Simulation summary

crystal, system, functional, remark, electronic energy of the second intermediate relative to the separated reactants (with the bond broken and a new group on the center) [kJ/mol]
Si-Ge bond breaking by HF₂⁻(aq) in SiGe modeled as a Si(GeH₃)₂(OH)-GeH₃ cluster, "microsolvated by 3 extra waters, 1 mol/L etchant, associative route", ωB97M-V/SMD//B3LYP-D4, this method missed its lab check; a structure keeps a stray imaginary mode, -19.6